Task: estimate the SevenNet-0 (machine-learned potential) result for monoclinic Ta$_{3}$VO$_{10}$ (Pm, No. 6) ((001)-plane biaxial strain: +2%).
Answer: E(ε) − E(0) 9.302 meV per atom and average in-plane stress (tensile positive) 4.467 GPa

Task: estimate the PET-OMat-S (machine-learned potential) result for orthorhombic Co1 Fe1 Te2 (Imm2, No. 44) (under biaxial strain of -1.2% in the (001) plane).
Answer: E(ε) − E(0) 2.000 meV per atom and average in-plane stress (tensile positive) -1.580 GPa